According to vdW-DF, AlAu2 (space group P6_3/mmc) has a theoretical bandgap energy of 0.00 eV. As measured, AlAu2 (phase not stated) has a band gap of 0 eV (metallic, no gap).